DFT results

[HISS] orthorhombic V11Co [Immm, #71]: DOS within ~0.4 eV of E_F = 0.927 states/eV per atom
[DFT (PBEsol)] rhombohedral KNa2YCl6 [R3, #146], +3% biaxial strain in (0001), no Poisson relaxation: elastic strain energy = 4.469 meV/atom, half-trace of the in-plane stress tensor (compression negative) = 1.212 GPa
[HISS] tetragonal MnFe4Al3 [P4/mmm, #123], under uniaxial strain of -2% in the [001] direction (remark: doubtful: it relaxed to a cell whose proportions differ from the given one's by over 8%): average volume per atom = 14.2 Å³/atom
[hybrid DFT (HSE06)] tetragonal SrAg2S2 [I41/amd, #141], under uniaxial strain of +1.5% in the [100] direction: calculated min. direct gap = 3.115 eV, directionally averaged hole effective mass (harmonic mean) = 0.540 m_e, elastic strain energy = 0.711 meV/atom, σ (uniaxial, tension positive) = 0.695 GPa
[DFT (r2SCAN)] orthorhombic MnAg6Pt2 [Immm, #71], ferromagnetic order: DOS within ~0.4 eV of E_F = 0.262 states/eV per atom, spin polarization P close to the Fermi level = 1.34 %, highest spin moment of any atom = 4.222 μB
[r²SCAN+SOC] tetragonal Ti4CoCu [P4/mmm, #123]: DOS within ~0.2 eV of E_F = 0.557 states/eV per atom, highest spin moment of any atom = 1.080 μB, max. abs. orbital moment on a single atom = 0.033 μB
[DFT (r2SCAN)] tetragonal LuInSn2 [P4/nmm, #129], under +3% shear between [110] and [001]: DOS within ~0.2 eV of E_F = 0.417 states/eV per atom, elastic strain energy = 1.350 meV/atom, shear stress σ_s = 0.426 GPa
[optB88-vdW+SOC] CoPd5 [Cmmm]: DOS within ~0.2 eV of E_F = 1.457 states/eV per atom, highest spin moment of any atom = 2.076 μB, max. abs. orbital moment on a single atom = 0.133 μB
[DFT (r2SCAN)] Th3P4-type La3Te4: DOS within ~0.4 eV of E_F = 0.786 states/eV per atom
[DFT (r2SCAN)] tetragonal La5SbBi4 [I4/m, #87], under uniaxial strain of +2% in the [001] direction: a-axis length = 10.47 Å, c = 6.771 Å, ρ = 7.390 g/cm3, average distance from each atom to its closest neighbor = 3.297 Å, smallest first-neighbour distance of lanthanum = 3.284 Å, longest La–neighbour distance in the first coordination sphere = 3.385 Å
[rev-vdW-DF2] RuO4 [C2/c], +2% biaxial strain in the (001) plane, other dimensions held: calculated min. direct gap = 2.422 eV
[DFT (r2SCAN)] tetragonal NaCd4Bi3 [P4/mmm, #123]: ρ = 7.262 g/cm3, average distance from each atom to its closest neighbor = 3.094 Å, a-axis length = 4.726 Å, c = 11.26 Å, average distance from the Na site to its 20 nearest neighbors = 4.210 Å
[DFT (r2SCAN)] monoclinic V3Te2Se2 [C2/m, #12], ferromagnetic order (remark: doubtful: it relaxed to a cell whose proportions differ from the given one's by over 8%): formation energy per atom = -0.81 eV/atom
[DFT (r2SCAN)] triclinic In4Hf2PbO12 [P1, #1]: average volume per atom = 12.5 Å³/atom
[PET-OMat-S (machine-learned potential)] TiBi2 [Pnma]: lowest ω_opt(Γ) (< 0 if imaginary) = 46.40 cm⁻¹
[DFT (r2SCAN)] monoclinic YLuZn2P2O2 [P2/m, #10]: a-axis length = 6.669 Å, b-axis lattice constant = 3.851 Å, c = 10.28 Å, ρ = 6.294 g/cm3, average distance from each atom to its closest neighbor = 2.290 Å, β angle of the conventional unit cell = 102.4 degrees